Calculated properties

Pt3 Zn7 in Imm2 by r2SCAN meta-GGA → ρ 9.89 g/cc, E<sub>compound</sub> − E<sub>competing</sub> phases 89 meV/atom, E<sub>coh</sub> per atom 3.13 eV per atom, density of states at the Fermi energy 0.14 per eV per atom